Simulation summary

According to rev-vdW-DF2, substitutional N at a top-layer Si site of the Si-terminated NiSi$_{2}$(111) surface (N relaxes off the site) (remark: this method missed its lab check on pure metals) has an E$_{form}$(N_Si) with respect to NH$_{3}$(g) − 3/2 H$_{2}$(g) and solid Si of 2.69 eV and an E$_{seg}$ (vs. equivalent site 4.6 Å deep, negative when this site is preferred) of -0.15 eV.
At the HSE06 level, the Ti$_{\mathrm{i}}$ defect in 4H-silicon carbide (4H polytype, charge +3, spin 1/2, about Cs symmetry) shows a spin population summed over all C atoms of 0.24 electrons, a spin population summed over all Si atoms of 0.12 electrons and a spin population summed over all Ti atoms of 0.64 electrons.
At the HSE06 level, O-vacancy defect near the interface of an amorphous ZrO$_{2}$ film on amorphous SiO$_{2}$ (0.3 Å into the amorphous ZrO2 from interface 1, total charge 0, reaction: the O vacancy + H2 → 2 H on its cations) (remark: one path at one site in one model; the H2 is bound to the site; not checked against measurements) shows an energy of the transition state with respect to the neutral site plus free H$_{2}$ of 0.70 eV and a relative energy of the final state (zero: separated neutral site and H$_{2}$ gas molecule) of -0.61 eV.
According to r2SCAN+rVV10, the etch step H(g) → H (on the site's own Si), with the surface's Si-Si (the named bond) parted, which frees SiH2(OH)2 (the first reaction of H• near the Si-Si back bond of (*Si)SiH(OH)2) on H-terminated Si(111) with one H per top-layer Si atom (1.15 nm² cell) (remark: not checked against measurements; its electronic state is in doubt) has a reaction energy with the separated reactants as the zero of energy of -1.29 eV.
At the r2SCAN level, the (V$_{\mathrm{O}}$ + Zn$_{\mathrm{Al}}$) complex in corundum (alumina) (charge +1) shows a mean Bader charge per atom for 2 O atoms lying 2.2 Å from the defect center of -1.60 e, a mean Bader charge per atom for 2 O atoms lying 2.3 Å from the defect center of -1.57 e, a Bader charge on a single Al atom at 2.4 Å from the defect centre of 2.50 e, a Bader charge on a single O atom at 2.7 Å from the defect centre of -1.69 e, a Bader charge on a single Al atom at 2.7 Å from the defect centre of 2.49 e and a mean Bader charge per atom for 2 O atoms lying 2.9 Å from the defect center of -1.68 e.
At the ωB97M-V//ωB97X-D3(BJ) level, gaseous TeF4 (name: tellurium tetrafluoride) shows a Te 5p weight in the excess-electron MO of the relaxed anion of 64 %, a F 2p weight in the excess-electron MO of the relaxed anion of 30 % and a root-mean-square (RMS) radius of the orbital occupied by the extra electron in the geometry-optimized anion of 1.7 Å.
At the harmonic transition-state theory on rev-vdW-DF2 level, the reaction CH3N(CH3)CH2CH* → N(CH3)2* + CH2CH* on Si-terminated CoSi2(111) (remark: this method missed its lab check on barriers; no saddle was found on the path) shows a lg(k$_{fwd}$/s⁻¹) at 200 °C of 6.6, a lg(k$_{fwd}$/s⁻¹) at 300 °C of 8.3, a lg(k$_{fwd}$/s⁻¹) at 400 °C of 9.5 and a log10 k$_{b}$ (s⁻¹ per site, unit coverages) at 300 °C of 8.1.
At the ωB97M-V//ωB97X-D3(BJ) level, gaseous MnF2 (name: manganese difluoride) shows an energy change of the cation on relaxation from the neutral geometry of -0.49 eV and an energy of the relaxed anion relative to the anion at the neutral geometry of -0.02 eV.
At the transition-state theory on r2SCAN+rVV10 (no better than guessing on published processes) level, the initial uptake of (1-ethyl-1,4-cyclohexadiene)(ethylbenzene)ruthenium after the inhibitor bis(dimethylamino)dimethylsilane (100 Pa; a full layer wherever it stays) on clean Ru(0001) vs. SiOCH modelled as methylated a-SiO$_{2}$ with 2.8 Si-CH$_{3}$/nm² and 1.4 OH/nm² (precursor at 10 Pa) (remark: this method missed its lab check on sticking probabilities; first steps on ideal surfaces, not a film's selectivity; one patch of a glass that a learned potential made; the slab may have a lower form; this approach missed its lab check on selectivity; uptake on Ru(0001) is rough; uptake on SiOCH may be too low) shows a lg of the substrate-to-substrate uptake rate ratio, Ru(0001) divided by SiOCH, T = 150 °C of -8.2.
At the rev-vdW-DF2//r2SCAN+rVV10 level, atomic N adsorbed on bare In0.5Ga0.5As(110) (coverage 0.69 per nm²) (remark: the same calculation in r2SCAN+rVV10 missed its lab check; the alloy is an ordered stand-in; a bond of the surface opens) shows an adsorption energy, defined as E(adsorbate/surface) − E(surface) − E(free adsorbate) of -3.44 eV and an E$_{ads}$ (vs. ½ N$_{2}$) of 1.72 eV.
At the PBE0-D3(BJ) level, the gas-phase reaction GaMe2(CF3) → GaMe(CF3) + Me (remark: not checked against measurements) shows a BDE_298 of 311.9 kJ/mol and a ΔS of reaction at T = 298 K and p = 1 bar of 141 J/(mol K).
According to PBEsol, perovskite SrTiO$_{3}$ with 1 Sc and 1 Nb both substituting for Ti per 8 formula units (lowest arrangement found, stress-free, space group P1, pseudocubic axes a ≤ b ≤ c) (remark: the same calculation in r2SCAN+rVV10 missed its lab check; functionals give different space groups; the cell is polar, so this may be a frozen ferroelectric's response; omits the quantum motion that keeps real SrTiO3 non-polar) has an a-axis soft-mode frequency of 40 cm-1, a soft-mode frequency ω$_{s}$ in the b direction of 40 cm-1, a soft-mode frequency along the c axis of 130 cm-1, an a-axis soft-mode contribution normalized to the a-axis ionic dielectric constant of 0.18, a Δε$_{soft}$/ε$_{ion}$ along b of 0.17 and a soft-mode dielectric strength normalised to the sum over all polar phonons (E ∥ c) of 0.14.
At the transition-state theory on optB88-vdW//r2SCAN+rVV10 level, the reaction Ru(EtCp)2 → C14H17Ru* + H* (by C-H scission, and then H2O leaves to the gas; Ru(EtCp)2 = bis(ethylcyclopentadienyl)ruthenium) at a full inhibitor layer of (dimethylamino)trimethylsilane (bound by SiMe3(NMe2) + H* → SiC3H9* + C2H7N; 2.8 per nm²), less one molecule per cell, on Cu$_{2}$O(100) slab with 5.6 bridge-bonded OH per nm² (native Cu oxide model) (1.43 nm² cell, gas at 10 Pa) (remark: not checked against measurements; from a constrained structure, not a true saddle; the highest top is that of the by-product's leaving; the true top may be higher; with estimated vibrations) shows an Arrhenius activation energy of the reaction from the adsorbed state at 250 °C of 1.67 eV, a log10 of the first-order rate constant for reaction of the adsorbed species, in s⁻¹, at 250 °C of -3.1 and a log10 of the reactive sticking coefficient at 250 °C of -12.1.
At the transition-state theory on optB88-vdW//r2SCAN+rVV10 level, the reaction Mo(CO)6 → Mo(CO)5* + CO* at a full inhibitor layer of iodoethane (bound by EtI → C2H4* + I* + ½ H2; 2.7 per nm²), less one molecule per cell, on bare W(110) (1.48 nm² cell, gas at 10 Pa) (remark: not checked against measurements; an upper limit; the inhibitors move aside, over an unknown barrier; the reference layer relaxed to a lower form; with estimated vibrations) shows a log10 of the reactive sticking coefficient at 250 °C of 0.0.
According to DD-PBE0 on HSE06 geometries, the O$_{\mathrm{i}}$ defect in quartz (silica) in #154 (charge +1, spin 1/2, about C1 symmetry, nucleus: Si with 4 O at 1.60 to 1.64 Å, 3.92 Å from the atom with the most spin) has a Voronoi atomic spin population ρ of 0.000 electrons.
At the rev-vdW-DF2 level, the band of the bend of CH bonded to two C (mixed with the bend of CH bonded to two C and Cu; the 6th highest in wavenumber of 8 such; one mode per cell) at the reacting site after the step aniline → NHPh* + H* (aniline dissociates at a bond to H) on pristine Cu(111) slab (0.9 nm² cell) (remark: such values missed their lab check in r2SCAN+rVV10; the product may have lower forms) shows a band position (harmonic approximation) of 853 cm-1.